Within PBE, trigonal ordered Sn0.25Si0.625Ge0.125 (space group P3m1) is found to have a N(E) within ~0.2 eV of EF of 0.062 states/eV per atom.

Within PBE, cubic PtCuCo (space group F-43m) is found to have a N(E) within ~0.2 eV of EF of 1.362 states/eV per atom, a mean Fermi velocity ⟨vF⟩ of 2.130 10⁵ m/s, a spin polarisation of the electronic states near the Fermi level of -77.15 % and a maximum atom-resolved spin moment of 1.947 μ_B.

hexagonal TiCoGe (space group P-62m) ((0001) biaxial strain, ε = +1.5%) was studied in PBE (remark: doubtful: the average over energy may be far from the value at the Fermi level itself, and can even change the other way), where its N(E) within ~0.2 eV of EF equals 0.825 states/eV per atom and its spin polarisation of the electronic states near the Fermi level equals 13.08 %.

Within LDA, trigonal NbWCN (space group P3m1) ((0001) biaxial strain, ε = +0.75%) is found to have a N(E) within ~0.2 eV of EF of 0.157 states/eV per atom and a mean Fermi velocity ⟨vF⟩ of 3.265 10⁵ m/s.

orthorhombic Zr2VRu3Si3 (space group Amm2) ([100]–[010] shear strain: +5.4%) was studied in TPSS, where its N(E) within ~0.2 eV of EF equals 0.602 states/eV per atom, its spin polarisation of the electronic states near the Fermi level equals 23.96 % and its maximum atom-resolved spin moment equals 1.081 μ_B.

Within r2SCAN, Zr2CO (space group P63/mmc) is found to have a N(E) within ~0.2 eV of EF of 0.248 states/eV per atom.

Within PBE+D3(BJ), AuGaSSe (space group P-6m2) is found to have a N(E) within ~0.2 eV of EF of 0.356 states/eV per atom.

cubic VN was studied in PBEsol, where its N(E) within ~0.2 eV of EF equals 0.807 states/eV per atom.